Computed values

compound & system & theory & result \\
\hline
monoclinic (P21/c) HfO$_2$ with La on 3.12% and Sc on 3.12% of cation sites and compensating vacancies on 1.56% of O sites & stress-free, Hf$_{30}$LaScO$_{63}$ SQS supercell, one configuration & r2SCAN+rVV10 & mean q$_B$(La) 2.12 e; mean q$_B$(Hf) 2.72 e; mean q$_B$(Sc) 2.13 e; mean q$_B$(O) -1.36 e \\
lanthanum-doped ZrO$_2$ in the polar Pca2_1 phase, La on 6.25% of cation sites with compensating V_O on 1.56% of O sites & film orientation (111), +1% biaxial strain, Zr$_{30}$La$_2$O$_{63}$ simulation cell, one quasi-random structure & r2SCAN+rVV10 & mean q$_B$(La) 2.14 e; mean q$_B$(Zr) 2.68 e; mean q$_B$(O) -1.35 e \\
monoclinic (P21/c) Hf$_{0.5}$Zr$_{0.5}$O$_2$ with La on 3.12% and Ga on 3.12% of cation sites and compensating vacancies on 1.56% of O sites & stress-free, Hf$_{15}$Zr$_{15}$LaGaO$_{63}$ SQS supercell, one configuration & r2SCAN+rVV10 & mean q$_B$(La) 2.13 e; mean q$_B$(Hf) 2.72 e; mean q$_B$(Zr) 2.68 e; mean q$_B$(Ga) 2.02 e; mean q$_B$(O) -1.35 e \\